Simulation summary

At the rev-vdW-DF2 on r2SCAN+rVV10 geometries level, the reaction Sn-O + HF → Sn-F + H-O of one molecule with one Sn-O bond in amorphous ZnSnO3 (at one 2.04 Å bond picked as typical, with the attacked Sn bonded to 6 O, and the leaving O to 2 Sn and 1 Zn at angles of 127° and 128° to the bond) (remark: the same calculation in r2SCAN+rVV10 missed its lab check on reaction energies; a learned potential made the glass; other bonds change too; the search is unsure in glasses with a metal; the molecule falls apart with no barrier; the attacked bond doesn't fully break; includes a lasting rearrangement of the glass) shows an overall reaction energy from the free gas molecule and guest-free glass to the product (negative if downhill) of 0.09 eV. At the optB88-vdW//rev-vdW-DF2 level, the reaction 5 Mo(CO)6(g) + Si3H8(g) → Mo5Si3(s) + 30 CO(g) + 4 H2(g) (remark: this method missed its lab check, putting depositions too far uphill) shows an E_elec(products) − E_elec(reactants) of 22.12 eV, a reaction free energy at 200 °C with each gas at 1 bar of 1.90 eV, a reaction free energy at 300 °C with each gas at 1 bar of -1.93 eV and a reaction free energy at 400 °C with each gas at 1 bar of -5.72 eV. According to HSE06+D3(BJ), an O vacancy with 2 N in place of 2 O beside it near the interface of amorphous Al2O3 on monolayer MoS2 (within non-crystalline Al2O3, 1.5 Å from interface no. 1) (remark: one site in one model; a metastable level; includes a wider rearrangement of the stack; its depth differs with its charge; this method missed its lab check) has an ε(+3/+2) − E_VBM (monolayer MoS2) of 0.88 eV. According to r2SCAN on HSE06 geometries, the Zr_Hf–Zr_Hf center in monoclinic HfO2 (charge state -1, total spin 1/2, approximate point group C1) has a summed spin population Σρ(Hf) of 0.16 electrons, a summed spin population Σρ(O) of 0.32 electrons and a summed spin population Σρ(Zr) of 0.53 electrons. At the LAK on r2SCAN geometries level, a Ga atom (bonded to 4 O; to 5 O without the defect; 3.22 Å from the defect) at an O vacancy holding two H (charge +2; as one H on metal and a hydroxyl; the missing O was bonded to 1 Ga and 3 Zn; nearest metals Ga at 1.6 Å, Zn at 2.1 Å, Zn at 2.1 Å, Zn at 2.6 Å and In at 3.4 Å) in amorphous In-Ga-Zn oxide (In:Ga:Zn = 1:3:6) (remark: such values missed their lab check; a learned potential made the glass) shows a ⁷¹Ga quadrupole coupling constant (C_Q) of 25.9 MHz. At the optB88-vdW on rev-vdW-DF2 geometries level, an ordered monolayer of the phosphonic acid C2H7O3P (R-PO(OH)2 → RPO3H* + ½ H2, R = ethyl) on clean tantalum (110) surface (areal density 4.35 nm⁻², 1-molecule supercell) (remark: not checked against measurements; noisy by about 0.05 eV) shows a work function of the unfunctionalized surface of 4.99 eV. At the HISS level, the H_i–V_O center in HfZrO4 (Pc) (on the O sublattice with 1 Hf and 2 Zr neighbours, average bond length 2.11 Å, total magnetization 0 μB for q = +1 and 1 μB for q = 0) (remark: one charge is never the lowest (negative U); this method missed its lab check) shows a (0/+) charge transition level above the VBM of 5.64 eV and a (0/+) charge transition level below the CBM of 0.85 eV. At the binary-encounter-Bethe (BEB) theory on Hartree-Fock orbitals with an ωB97M-V threshold level, gaseous BiO (name: bismuth monoxide) (remark: this method missed its lab check) shows a peak electron-impact total ionization cross section (TICS) of 6.07 Å². At the HSE06 level, the P_Si–Mg_Si center in β-Si3N4 (P6_3/m) (most favourable atomic arrangement for each defect charge) (remark: the supercell may bias an open shell's anisotropy; not checked against measurements) shows a formation energy sensitivity to equibiaxial tensile strain in the (001) plane for the defect with charge 0, ∂E_form/∂ε of -156 meV/%, a minimum ∂E_form/∂ε over orientations, uniaxial tension along [100] with lateral relaxation, charge state 0 of -75 meV/% and a highest slope of formation energy vs. tensile strain among defect orientations, uniaxial stress along [100], charge 0 of -13 meV/%. At the r2SCAN+rVV10 on rescaled rev-vdW-DF2 geometries level, subsurface N_i beneath Si/Ti-terminated TiSi(210) (axes b < c < a, 1.0 N atoms/nm², most stable site up to 2.15 Å deep) (remark: the same calculation in rev-vdW-DF2 missed its lab check on pure metals) shows a formation energy of absorbed N from gas-phase NH3 with 3/2 H2(g) as by-product (negative means exothermic) of 0.32 eV and a relative energy vs. surface N of 0.61 eV. According to ωB97X-D3(BJ), gaseous SbH2(OtBu) (name: (tert-butoxo)dihydridoantimony) has a centre-to-ligand Sb–H distance of 1.714 angstrom, a Sb–O distance of 1.951 angstrom, a θ_H-Sb-H of 90 degrees, a narrowest H–Sb–O angle of 98 degrees and a largest ∠H–Sb–O of 99 degrees. According to HSE06 (relaxed in HSE06) + transition-state theory with r2SCAN prefactors, H at an interstitial site in amorphous In-Sn-Zn oxide (In:Sn:Zn = 1:1:1 at. ratio) (mean across samples) (remark: a learned potential made the glass; the activation energy is too high, to judge by measurements on In-Ga-Zn oxides) has a log₁₀(D / cm² s⁻¹) at 100 °C for EF = E_CBM, including trapping at q = -1 of -19.3, a log₁₀(D / cm² s⁻¹) at 200 °C for EF = E_CBM, including trapping at q = -1 of -15.6, a log₁₀(D / cm² s⁻¹) at 300 °C for EF = E_CBM, including trapping at q = -1 of -13.2 and a log₁₀(D / cm² s⁻¹) at 400 °C for EF = E_CBM, including trapping at q = -1 of -11.5. According to binary-encounter-Bethe (BEB) theory on Hartree-Fock orbitals with an ωB97M-V threshold, gaseous RuH2(CO)2 (name: dicarbonyldihydridoruthenium) (remark: not checked against measurements) has an electron-impact ionisation rate coefficient for Maxwellian electrons at kT = 2 eV of 4.9e-16 m³/s, an electron-impact ionisation rate coefficient for Maxwellian electrons at kT = 3 eV of 3.2e-15 m³/s and an electron-impact ionisation rate coefficient for Maxwellian electrons at kT = 5 eV of 1.8e-14 m³/s. At the r²SCAN level, iridium diffusion by exchange with a vacancy in hexagonal TaSi2 (P6_222) (occupying the Si lattice site, associated with a missing Si atom) shows a Bader charge on Ir in the most stable configuration of -1.30 e, a magnetic moment of Ir in the lowest-energy state of 0 μ_B, a defect-induced volume change upon relaxation, lowest-energy state of 0.3 Å3, a nearest iridium-silicon separation in the lowest-energy state of 2.50 angstrom and a nearest iridium-tantalum separation in the lowest-energy state of 2.59 angstrom. According to HSE06 (relaxed in HSE06), interstitial H in amorphous In-Al-Zn oxide (In:Al:Zn = 3:1:2) (mean over sites, Fermi level at the conduction band minimum, against ½H2) (remark: a learned potential made the glass; not checked against measurements) has a formation energy in charge state +1 of -0.68 eV and a formation energy of the defect with charge -1 (non-hydride configurations excluded at charge -1) of 1.06 eV. According to RPBE on r2SCAN+rVV10 geometries, a short-circuited Zr(0001)/wurtzite Al0.75Y0.25N(0001)/Zr(0001) capacitor (8 cation planes across the film, ordered cation sublattice with zigzag chains of the minority species, film's in-plane lattice imposed on hcp Zr, no domain walls) (remark: the same calculation in HSE06 missed its lab check; an interface reacted; a band edge is near the Fermi level in r2SCAN+rVV10, so carriers may spill into the film) has an EC − EF at the interface that the polarisation points away from of 0.07 eV, an n-type Schottky barrier with polarisation pointing towards the interface of 1.20 eV, a hole barrier height for polarization directed away from the interface of 2.77 eV and a Φp (P pointing toward the interface) of 1.65 eV.